Simulation summary

| Compound | Case | Theory | Solute-to-nearest-Al distance for the Mn solute [Å] | Solute-to-nearest-Ni distance for the Mn solute [Å] | Bader charge of the Mn solute [e] | Hirshfeld magnetic moment on the Mn solute atom [μ_B] | V_Voronoi of the Mn solute [Å^3] |
|---|---|---|---|---|---|---|---|
| Mn occupying a Ni site at the coincidence-site-lattice Σ7 (321)[-111] symmetric tilt boundary in CsCl-type NiAl | lowest-energy site, one solute atom per 0.92 nm² | r2SCAN | 2.49 | 2.58 | -0.15 | 3.49 | 14.2 |